We ran r²SCAN on lithium copper sulfide (LiCuS$_4$) [#33] and found that its volume is 17.0 Å³/atom.
We ran r²SCAN on SnMoO4 [Cc] and found that its volume is 13.9 Å³/atom.